r²SCAN+D4 gives AgBi4Te3 [R-3m] a net moment of 0.00 μB/atom.
r²SCAN+U predicts that KMoO2 [R-3m] has a net moment of 0.00 μB/atom.
HSE06 gives Rb4NiPtAs4 [C2/m] a net moment of 0.00 μB/atom.
r2SCAN predicts that TlPr7V4O16(AsO4)4 [I-42m] (remark: 4f moments left out) has a net moment of 0.00 μB/atom.
HSE06 predicts that NiGeTeO6 [P312] has a net moment of 0.00 μB/atom.
r²SCAN+rVV10 predicts that VS2 [P3] (remark: the magnetic order is undecided) has a net moment of 0.02 μB/atom.
r2SCAN predicts that Rh5Cu3Be8 [Pm-3m] has a net moment of 0.00 μB/atom.
r²SCAN+rVV10 gives CsAg4I5 [P213] a net moment of 0.00 μB/atom.
r²SCAN+rVV10 gives Cs9Rb10In(N3)20 [P1] a net moment of 0.00 μB/atom.
r2SCAN predicts that Ru5Rh7 [R3m] has a net moment of 0.00 μB/atom.
r²SCAN+rVV10 predicts that ordered MgIn2Se0.5S3.5 [Cm] has a net moment of 0.00 μB/atom.
r2SCAN gives Ta2Nb3O12 [Pbcn] (remark: the magnetic order is undecided) a net moment of 0.04 μB/atom.
HSE06 gives YAu3Sc2O6 [P63/mcm] a net moment of 0.00 μB/atom.
r²SCAN+rVV10 gives Pd4Pt11Hg2Bi12Te2 [R-3m] a net moment of 0.00 μB/atom.
HSEsol gives Hg26BeS27 [F-43m] a net moment of 0.00 μB/atom.
r²SCAN+rVV10 gives BaSrTaWO3N3 [Cc] a net moment of 0.00 μB/atom.